First-principles data

Q: What does PBEsol give for AcBC₂N₂ [No. 11]?
A: The density is 6.12 g cm⁻³ and the electronic DOS g(E_F) is 0.02 per eV per atom.

Q: What does r2SCAN+rVV10 give for Cs₂NiSnCl₆ [No. 187]?
A: The magnetic moment is 0.00 Bohr magnetons per atom.

Q: What does HSE06 give for KMnCrTe₂ [No. 119]?
A: The calculated E_g^dir is 1.64 eV.

Task: estimate the HSE06 result for KAl₂(BO₃)₂F [No. 155].
Answer: calculated E_g^dir 6.38 eV, density 2.13 g cm⁻³ and energy above the lowest-energy combination of other phases 56 meV atom⁻¹

Q: What does r2SCAN+D4 give for HgIBr [No. 109]?
A: The magnetic moment is 0.00 Bohr magnetons per atom.

Q: What does r2SCAN give for Ba₂Cd₁₇ [No. 166]?
A: The magnetic moment is 0.00 Bohr magnetons per atom.

Task: estimate the r2SCAN result for Mn₅P₂Se₂ [No. 115].
Answer: cell volume per atom 21.2 Å³ per atom

Q: What does r2SCAN+rVV10 give for Sn₂P₂S₆ [No. 2]?
A: The density is 3.28 g cm⁻³ and the atomisation energy per atom is 3.66 eV per atom.
Experiment gives Sn2P2S6 (monoclinic, first modification) a density of 3.54 g/cm³.